Simulation summary

crystal	symmetry	case	theory	remark	result
α-alumina	R3̄c	F–H defect pair (F_O–Hᵢ), charge state +1, total spin 1/2, approximate point group C1	DD-PBE0 on HSE06 geometries	this charge is never the stable one	summed spin population Σρ(Al) 0.01 electrons; summed spin population Σρ(F) 0.03 electrons; summed spin population Σρ(H) 0.67 electrons; summed spin population Σρ(O) 0.28 electrons
aluminum nitride	-	Si atom occupying a N lattice site (Si_N), charge state +2, total spin 3/2, approximate point group C3v	r²SCAN on HSE06 geometries	-	summed spin population Σρ(Al) 0.61 electrons; summed spin population Σρ(N) 0.97 electrons; summed spin population Σρ(Si) 1.42 electrons